r2SCAN+rVV10 gives Cu$_{2}$GeSe$_{4}$Tl$_{2}$ (Fmm2) an enthalpy of formation of -0.34 eV per atom.

r2SCAN+rVV10 gives CuTa3O8 (C2/m) an enthalpy of formation of -2.59 eV per atom.

r2SCAN+rVV10 predicts that La$_{4}$Pt$_{3}$Te (Cmcm) has an enthalpy of formation of -1.33 eV per atom.

r2SCAN+rVV10 predicts that CuTh$_{2}$ (I4/mcm) has an enthalpy of formation of -0.07 eV per atom.

r2SCAN meta-GGA gives Ga$_{3}$S$_{6}$Sc (R$\bar{3}$) an enthalpy of formation of -1.02 eV per atom.

revTPSS gives β-CdP$_{2}$ (P4$_{3}$2$_{1}$2) an enthalpy of formation of -0.05 eV per atom.

r2SCAN meta-GGA gives BeHg$_{17}$Mg$_{18}$S$_{36}$ (C2) an enthalpy of formation of -0.94 eV per atom.

r2SCAN meta-GGA predicts that ordered ZnSe$_{0.2}$S$_{0.8}$ (I$\bar{4}$m2) has an enthalpy of formation of -0.95 eV per atom.

r2SCAN+rVV10 gives AuRbSe$_{3}$Sn (P4cc) an enthalpy of formation of -0.68 eV per atom.

r2SCAN meta-GGA predicts that ZrSe (P4/nmm) has an enthalpy of formation of -1.40 eV per atom.

r2SCAN meta-GGA gives CsCuO (I4/mmm) an enthalpy of formation of -1.07 eV per atom.

r2SCAN+U predicts that Li$_{2}$NiO$_{3}$ (C2/m) has an enthalpy of formation of -1.60 eV per atom.

r2SCAN meta-GGA gives Lu$_{3}$OSn (Pm$\bar{3}$m) an enthalpy of formation of -1.43 eV per atom.

r2SCAN meta-GGA gives NiBe3Cd4Sn8P16 (I-4) an enthalpy of formation of -0.18 eV per atom.

r2SCAN meta-GGA predicts that LaUO4 (Fddd) has an enthalpy of formation of -3.73 eV per atom.

r2SCAN meta-GGA gives Bi2Zr4O11 (C2/c) an enthalpy of formation of -2.95 eV per atom.

rev-vdW-DF2 predicts that Te$_{5}$Zr (Cmcm) has an enthalpy of formation of -0.48 eV per atom.

HSE06+D3 gives Al$_{2}$GaN$_{3}$ (Cm) an enthalpy of formation of -1.28 eV per atom.

r2SCAN meta-GGA gives Nd5AsS4 (I4/m) an enthalpy of formation of -2.22 eV per atom.

r2SCAN+rVV10 predicts that NiAs-type CuSn has an enthalpy of formation of -0.02 eV per atom.

HSE06+D3 predicts that S$_{4}$Te$_{2}$Zr$_{3}$ (P3m1) has an enthalpy of formation of -1.50 eV per atom.

r2SCAN meta-GGA predicts that Cd$_{2}$GePt$_{3}$ (R$\bar{3}$m) has an enthalpy of formation of -0.42 eV per atom.

r2SCAN+rVV10 predicts that FeB-type SiTh has an enthalpy of formation of -0.73 eV per atom. In the lab, SiTh (Pnma) shows a formation enthalpy of -126 kJ/mol, or -0.653 eV/atom (298 K).

r2SCAN meta-GGA gives GaIrTi$_{6}$ (Pm$\bar{3}$) an enthalpy of formation of -0.47 eV per atom.

r2SCAN meta-GGA gives HgS2O7 (P21/c) an enthalpy of formation of -1.15 eV per atom.

r2SCAN meta-GGA predicts that BO$_{45}$Sr$_{15}$Ta$_{15}$ (C2/m) (without spin polarization) has an enthalpy of formation of -3.05 eV per atom.

HSE06 hybrid DFT predicts that B$_{4}$Ga$_{3}$O$_{12}$Tb (R32) has an enthalpy of formation of -2.48 eV per atom.

r2SCAN+rVV10 predicts that GaInS$_{3}$ (Cmc2$_{1}$) has an enthalpy of formation of -0.80 eV per atom.

r2SCAN meta-GGA predicts that C$_{3}$Mo$_{2}$Tb$_{2}$ (C2/m) has an enthalpy of formation of -0.45 eV per atom.

r2SCAN meta-GGA predicts that LiNdTi2O6 (Pmc21) has an enthalpy of formation of -3.33 eV per atom.

r2SCAN meta-GGA gives NdAsO4 (P21/c) an enthalpy of formation of -2.56 eV per atom.

HSE06 hybrid DFT predicts that InPO4·H2O (P-1) has an enthalpy of formation of -1.78 eV per atom.